Computed values

At the r²SCAN level, Ta2WC3 in P-6m2 shows a formation enthalpy of -0.44 eV/atom.

According to r²SCAN, Zr2InSn3H4 in C2, no. 5 has an average volume per atom of 15.6 Å3/atom.

According to r²SCAN, BaPtO3 in Pbca has a net magnetization of 0.00 Bohr magnetons per atom.

At the r²SCAN level, a (21-31)-oriented Hf2MnAl3 surface in R-3m, no. 166 shows an E_surf of 2.05 J m⁻².